Calculated properties

Q: What does r2SCAN molecular dynamics give for one impact of a neutral 15 eV Ar atom on amorphous SiO$_2$ with 1.4 free OH groups per nm² (incident along the normal, aimed at a point 0.1 Å from the middle of the widest gap between the top atoms, on a line that passes 0.78 Å from O 3.4 Å below the top and 1.48 Å from Si 3.7 Å below the top, slab at 0 K, depths below the host's highest atom, negative above it) (remark: one trajectory, not a mean; a learned potential made the glass)?
A: The depth of the projectile (at 68.8 fs) is 2.78 Å, the depth of the projectile (at 125.8 fs) is 1.71 Å, the depth of the projectile (at 166.3 fs) is 0.52 Å, the depth of the projectile (at 208.3 fs) is -0.70 Å and the depth of the projectile (at 250.3 fs) is -1.94 Å.

Task: estimate the DD-PBE0 on HSE06 geometries result for the Ru interstitial (Ru$_\text{i}$) in monoclinic HfO$_2$ (charge +1, spin 1/2, about Ci symmetry, nucleus: Hf with 7 O at 2.07 to 2.26 Å and 1 Ru at 2.52 Å, 2.52 Å from the atom with the most spin, mean of 2 alike) (remark: hardly checked against measurements for such a metal; the isotropic part lacks core polarization).
Answer: isotropic ¹⁷⁷Hf hyperfine coupling a -1.79 MHz and axial ¹⁷⁷Hf hyperfine coupling b (A∥ = a + 2b) 0.28 MHz

Task: estimate the rev-vdW-DF2 result for the reaction Ru(C2H5)Cp(CO)2* → Ru(C2H5)(CO)2* + (Cp)* on Ru(0001) precovered with 7.5 NH per nm² (1.59 nm² cell) (remark: this method missed its lab check on clean surfaces' barriers; the clean surface's value is doubtful; it binds differently on the clean surface).
Answer: energy of the transition state less that on the clean surface, both relative to the gas 2.18 eV

Q: What does r2SCAN+rVV10 give for halite-type Al$_{0.75}$Sc$_{0.25}$N with gallium replacing 50% of the host cations (zero stress, one Ga$_{24}$Sc$_{12}$Al$_{12}$N$_{48}$ special quasirandom structure (SQS))?
A: The lattice constant a is 4.251 Å.

Q: What does transition-state theory on rev-vdW-DF2//r2SCAN+rVV10 give for the reaction Mo(CO)6 → MoC6O6(NH2)* (in which the surface's Si-N bond parts, with what it took from the surface in brackets) at a full inhibitor layer of 1,2,4-triazole (bound by triazole + NH2* → C2H2N3* + NH3; 3.4 per nm²) on a-Si$_3$N$_4$ slab terminated by NH$_2$ (4.3 nm⁻²) and NH (4.3 nm⁻²) (10 Pa gas pressure, 1.16 nm² cell) (remark: not checked against measurements; its edge-sharing tetrahedra may be unusually reactive; one patch of a glass that a learned potential made; the slab has a lower form; with estimated vibrations)?
A: The log10 of the rate constant of the reaction from the adsorbed state in s⁻¹ (250 °C) is -6.5.

Q: What does r2SCAN ΔSCF on r2SCAN+rVV10 geometries give for hydroxylated wurtzite ZnO(10-10), with 3.0 terminal OH, 3.0 bridging OH and 3.0 H2O per nm² (remark: its calibration, in a metal, may not carry over)?
A: The core-level Zn 2p3/2 binding energy (interior line, about 6 Å deep, from the vacuum level, calibrated to one measured line) is 1025.69 eV.

Task: estimate the PBEsol + Boltzmann transport result for the (111) surface of Al$_3$Lu in the L1_2 structure after adsorption of one O atom per simulation cell (simulation cell covering 120 Å² of surface) (remark: the same calculation in r2SCAN missed its lab check on pure metals).
Answer: diffuseness 1 - p of electron scattering (share of drift momentum lost, 0 if specular) 0.712, added resistivity times thickness per surface of a thick film 15.10 μΩ cm nm, diffuse-scattering cross-section per defect 10.7 Å² and rise in resistivity times thickness over the clean surface's, scaled to one defect per nm² 2.27 μΩ cm nm

Q: What does HSE06 give for Ge-O• near GeO$_2$/Ge(001) (model 2) (a-GeO$_2$ side of interface 2, d = 4.3 Å) (remark: one site in one model; one charge is only metastable; this method missed its lab check; includes rebonding)?
A: The vertical level above valence band of Ge (charge 0 to -1) is 0.82 eV, the relaxation energy after the vertical transition (charge 0 to -1) is 1.85 eV and the mass-weighted displacement ΔQ between the charge states (0/-1) is 16.0 amu^½ Å.

Q: What does HSE06 give for N occupying the oxygen site in underdense a-InGaZnO$_4$ (ρ = 5.24 g cm⁻³) (O site, originally CN = 3 with r(O–Ga) = 1.82, 1.89 Å and r(O–Zn) = 2.03 Å, E$_C$ − E$_F$ = 0, w.r.t. ½N$_2$ and ½O$_2$) (remark: a learned potential made the glass; not checked against measurements, and a related check on crystals missed; one site in one model)?
A: The formation energy (charge +1) is 6.16 eV and the formation energy (charge -1) is 3.85 eV.

Task: estimate the DD-RSH-CAM result for Hf substituting for Ga (Hf$_\text{Ga}$) in gallium phosphide (GaP) (remark: this method missed its lab check on levels).
Answer: emission width at 300 K (hole capture at charge 0) 0.21 eV

Task: estimate the LDA result for wurtzite Al$_{0.67}$Sc$_{0.33}$N alloyed with La at 8.33% of the cation sites (+1% biaxially strained (0001) film, disorder represented by a single Al$_{28}$Sc$_{16}$La$_4$N$_{48}$ SQS, concerted polarization flip through the flat-layered hexagonal structure) (remark: the same calculation in r2SCAN+rVV10 missed its lab check; real films switch at far lower fields).
Answer: intrinsic coercive field from the path's steepest slope (forward) 20.2 MV/cm and intrinsic coercive field from the path's steepest slope (backward) 21.1 MV/cm

Q: What does LC-ωPBE-D3(BJ)/SMD//B3LYP-D4 give for aqueous-phase rupture of the Ge–O linkage in Ge(OH)$_2$F-OSiH$_3$, a cluster mimicking the oxide on SiGe, by HF in the presence of H$_3$O⁺ (explicit solvation by 3 extra waters, 1 molar etchant in preassociated form, associative channel) (remark: this method missed its lab check)?
A: The Gibbs energy of the reactant complex relative to the separated reactants (25 °C) is 31.5 kJ/mol, the Gibbs energy of the first intermediate relative to the separated reactants (adduct, 25 °C) is 22.8 kJ/mol, the Gibbs energy of the second intermediate relative to the separated reactants (adduct, 25 °C) is 4.1 kJ/mol, the Gibbs energy of the third transition state relative to the separated reactants (Ge-O forms and H transfer, 25 °C) is 38.3 kJ/mol, the Gibbs energy of the third intermediate relative to the separated reactants (adduct, 25 °C) is 3.5 kJ/mol and the Gibbs energy of the fourth transition state relative to the separated reactants (2 H transfers, 25 °C) is 18.1 kJ/mol.

Task: estimate the HISS result for interstitial H in amorphous In-Ga-Zn-O with an In:Ga:Zn atomic ratio of 2:1:1 (171-atom cell, configuration 6) (remark: a learned potential made the glass; not checked against measurements).
Answer: transition level below conduction band (+1/-1, between each charge's most stable site, counting only the hydride at -1) -0.81 eV and transition level below conduction band (+1/-1, between each charge's most stable site) -0.80 eV

Task: estimate the RPBE//rev-vdW-DF2 result for CH3OH adsorbed on Mo(110) precovered with 1.7 PhEt per nm² (1.75 nm² cell, PhEt: ethylbenzene) (remark: the same calculation in rev-vdW-DF2 missed its lab check on clean surfaces; the search may have missed a lower arrangement of the layer).
Answer: adsorption energy (negative if bound) 0.15 eV

Q: What does r2SCAN-D4/SMD//B3LYP-D4 give for the aqueous cleavage of the Zn-O bond of Zn(OH)(H2O)2-OZn(OH)(H2O)2 (a cluster model of an oxide of In, Ga, Zn or Sn, such as IGZO or ITO) by HCl (3 further explicit waters, etchant at 1 mol/L, its parts already together, a path on which the metal first binds the new group) (remark: this method missed its lab check; includes the metal's uptake of water; the metal may hold too few waters; forms with a further bridge, which can be much lower, were left out)?
A: The Gibbs energy of the reactant complex relative to the separated reactants (25 °C) is -62.6 kJ/mol, the Gibbs energy of the first transition state relative to the separated reactants (Zn-Cl forms and Zn-O breaks, 25 °C) is -51.2 kJ/mol, the Gibbs energy of the intermediate relative to the separated reactants (with the bond whole and a new group other than water on the metal, 25 °C) is -88.4 kJ/mol, the Gibbs energy of the second transition state relative to the separated reactants (Zn-O forms and Zn-O breaks, 25 °C) is -45.1 kJ/mol and the Gibbs energy of the product complex relative to the separated reactants (25 °C) is -74.9 kJ/mol.

Task: estimate the r2SCAN+rVV10 result for single Au atom on freestanding pristine monolayer 1T-HfSe$_2$ (at the global energy minimum).
Answer: distance from the sheet's mid-plane 1.96 Å, Bader charge of Au -0.15 e, shortest Au-Se distance 2.37 Å and shortest Au-Hf distance 2.74 Å